First-principles data

| Compound | Space group | System | Method | Remark | Result |
|---|---|---|---|---|---|
| CFTS | I-42m, no. 121 | Cd substituting for Cu, 1 in 8 | PBEsol+DMFT | not the ground state | largest lasting moment of a d shell in the paramagnet 3.817 μB; largest instantaneous moment of a d shell 3.871 μB |
| FeCo2NiSe6 | R3 | Cd substituting for Co (site 1 of 2), 1 in 6 | PET-OMat-S (machine-learned potential) | - | substitution energy 0.7 eV |
| NiNbGe(100) surface | Pnma, no. 62 | 12.5 Å film | PBEsol | - | surface energy 2.8 J/m² |
| Y2IrNi | P21/m | - | PBEsol | - | elastic Debye temperature 246.8 K |
| Ni2ScP2(100) surface | I4/mmm, no. 139 | 5.6 Å film | mTASK | - | density of states within about 0.2 eV of the Fermi level 0.571 states/eV per atom |
| MnCuTlSe2 | I-4m2, no. 119 | neutral Se vacancy, 25-atom cell, from the pure elements | PET-OMat-S (machine-learned potential) | not the ground state | formation energy 2.6 eV |
| ZnCd2O3 | Imm2, no. 44 | - | HSE06 | - | formation energy -1.2 eV per atom |
| La4AsPSe2 | C2 | - | PET-OMAD-S (machine-learned potential) | - | transverse speed of sound in a polycrystal 1.847 km/s; elastic Debye temperature 204.6 K |
| Mg2BaO3(100) surface | Immm, no. 71 | 8.9 Å film | r2SCAN+D3(BJ) | - | ionization energy 4.4 eV |
| Ag8As | I4/mmm, no. 139 | - | r2SCAN+SOC | - | density of states within about 0.4 eV of the Fermi level 0.282 states/eV per atom |
| CdBeSe2 | Pmn21, no. 31 | - | r2SCAN | - | volume 22 Å³ per atom |
| YTi2Co3 | P4/mmm | V substituting for Ti, 1 in 8 | r2SCAN | - | density of states within about 0.4 eV of the Fermi level 0.508 states/eV per atom; spin polarisation near the Fermi level 45.34 %; net spin moment of the cell 9.607 μB; largest spin moment on one atom 1.357 μB |
| Al4In4S7I | P1, no. 1 | middle pair | LDA | - | density of states within about 0.4 eV of the Fermi level 0.086 states/eV per atom |
| Mo3V2HfSi3 | Amm2, no. 38 | - | r2SCAN | - | density 8.121 g/cm³; mean distance to the nearest neighbour 2.511 Å; lattice constant a 3.248 Å; lattice constant b 11.99 Å; lattice constant c 6.850 Å; mean distance from Hf to its 11 nearest neighbours 2.830 Å |
| InSe | - | (001) film, about 9 Å thick, with Al for the outermost In | LDA | - | calculated band gap 0.0 eV |
| IrCoF6 | R-3, no. 148 | - | HSE06 | - | density of states within about 0.4 eV of the Fermi level 0.005 states/eV per atom; largest spin moment on one atom 2.726 μB |
| H2CuFe2As2O10 | P-1 | Sn substituting for As, 1 in 4 | r2SCAN | not the ground state | lattice constant a 5.186 Å; lattice constant b 5.291 Å; lattice constant c 7.593 Å; mean distance from the doped site to its 4 nearest neighbours 1.949 Å; change in volume per atom 1.525 % |
| NbMo3S2Se6 | P-6m2 | I substituting for Se (site 3 of 3), 1 in 18 | GAM | doubtful: it includes the strain energy of another functional's geometry | substitution energy 1.6 eV |
| AuPtCa4 | - | (101)-oriented slab, about 12 Å thick ({111} on the underlying cubic axes) | PBEsol | - | work function 2.8 eV |
| tetragonal LaVO4 | I41/amd | Cd substituting for V, 1 in 6 | r2SCAN | - | lattice constant a 7.514 Å; lattice constant c 6.633 Å; mean distance from the doped site to its 4 nearest neighbours 2.032 Å; change in volume per atom 2.674 % |
| WNi3 | P63/mmc | - | PBEsol | - | lowest optical phonon at the zone centre (negative if imaginary) 99.13 cm⁻¹ |
| delta-tungsten mononitride | - | - | rev-vdW-DF2 | - | density of states within about 0.4 eV of the Fermi level 0.527 states/eV per atom |
| MgY2Zn2Cd2 | C2/m | - | HSE06 | - | bulk modulus 59 GPa |
| Ni12Au2Co13 | I4/mmm, no. 139 | far pair | r2SCAN+rVV10 | - | density of states within about 0.4 eV of the Fermi level 0.857 states/eV per atom; spin polarisation near the Fermi level -68.48 %; net spin moment of the cell 32.57 μB; largest spin moment on one atom 1.992 μB |